scheelite-type SrMoO4 (I41/a) was studied in DFT-PBEsol, where its highest zone-centre vibration of the computed cell equals 881.8 cm⁻¹. Within DFT (LDA), Cu2Si (Fm-3m, cubic) is found to have a bulk modulus of 142 GPa. Within rVV10, Ge2Te2SSe (Cm, monoclinic) is found to have a mean distance from S to its 2 nearest neighbours of 2.304 Å and a mean distance from Te to its 2 nearest neighbours of 2.643 Å. CoAl4 (R-3m, rhombohedral) was studied in DFT-PBEsol, where its lowest optical phonon at the zone centre (negative if imaginary) equals 92.29 cm⁻¹.